Task: estimate the HSE06 ΔSCF on r2SCAN+rVV10 geometries result for an O atom (bonded to H and C, and to Ga of the surface; donating an H bond to O) of intact adsorbed hexafluoroacetylacetone (enol) on clean a-InGaZnO4 slab (at a coverage of 0.86/nm²) (remark: not checked against measurements; one small patch, and a learned potential made the glass; at best metastable, as a reacted form is lower; a bond of the surface opens).
Answer: core-level O 1s binding-energy shift (relative to O bonded to H and C in gaseous Hhfac) -1.29 eV

Q: What does rev-vdW-DF2//r2SCAN+rVV10 give for O2/α-cristobalite SiO2(101), single-silanol density 4.9 nm⁻² (not dissociated, surface concentration 0.61E14 cm-2) (remark: the same calculation in r2SCAN+rVV10 missed its lab check)?
A: The ΔE_ads (negative means binding) is -0.12 eV.